Measurements on TiC (Fm-3m) find a resistivity of 70 μΩ cm (ceramic, 293 K). At the r²SCAN level, cubic TiC shows a resistivity ρ at 300 K of 12 micro-ohm cm.

At the PBEsol level, Hf2SbO2 (space group I4/mmm) shows a resistivity ρ at 300 K of 28 micro-ohm cm.